First-principles data

- monoclinic In4GaSb2As3 [Cm]: DFT-r2SCAN min. Sb–1NN distance 2.660 Å, distance from antimony to the furthest atom in its first coordination sphere 2.830 Å
- Ga4Al2AsSb5 [C2]: DFT-HSE06 min. Sb–1NN distance 2.631 Å, distance from antimony to the furthest atom in its first coordination sphere 2.672 Å
- monoclinic InGaAlSb3 [Cm]: DFT-HSE06 min. Sb–1NN distance 2.659 Å, distance from antimony to the furthest atom in its first coordination sphere 2.831 Å
- trigonal Ga3B3As4Sb2 [P3m1], (0001) in-plane biaxial strain of -3.6%, no out-of-plane cell relaxation: DFT-r2SCAN (remark: doubtful) min. Sb–1NN distance 2.250 Å
- monoclinic Nb8Co4SnSb3 [Cm]: DFT-r2SCAN min. Sb–1NN distance 2.581 Å, distance from antimony to the furthest atom in its first coordination sphere 2.925 Å